Calculated properties

Within LDA, SnGeSi6 in P1 (remark: doubtful: it includes the strain energy of another functional's geometry) is found to have an enthalpy of formation of 0.1 eV atom⁻¹.
C32H34N2O2Te2 in P-1 was studied in rVV10, where its enthalpy of formation equals -0.1 eV atom⁻¹.
Within PET-OMAD-S (machine-learned potential), YAu3As2 in C2/m is found to have an enthalpy of formation of -0.4 eV atom⁻¹.
Within PBEsol, C8H24Cl2AgN4O8 in P-1 (remark: doubtful: it includes the strain energy of another functional's geometry) is found to have an enthalpy of formation of -0.2 eV atom⁻¹.
Within vdW-DF3-opt1, Ga2Al2NSb3 in P3m1 (remark: doubtful: it includes the strain energy of another functional's geometry) is found to have an enthalpy of formation of 0.0 eV atom⁻¹.
Y2Sc2BiS3 in Cmmm was studied in r²SCAN, where its enthalpy of formation equals -1.8 eV atom⁻¹.
Ga6P2AsSb3 in P3m1 was studied in PET-MAD-S 1.6 (machine-learned potential), where its enthalpy of formation equals -0.3 eV atom⁻¹.
ScV2B6 in P6/mmm was studied in r2SCAN+rVV10, where its enthalpy of formation equals -0.9 eV atom⁻¹.
Ti2Al2O7 in C2/m was studied in SCAN+rVV10, where its enthalpy of formation equals -3.3 eV atom⁻¹.
AuNi3 in P6_3/mmc was studied in mBEEF (remark: doubtful: the run may have ended in a false, metastable or unconverged electronic or spin state), where its enthalpy of formation equals 0.0 eV atom⁻¹.
Within MACE-MPA-0 (machine-learned potential), GaInAg4B2S8 in C2 is found to have an enthalpy of formation of -0.4 eV atom⁻¹.
Mo3NP in Cmcm was studied in r²SCAN, where its enthalpy of formation equals -0.3 eV atom⁻¹.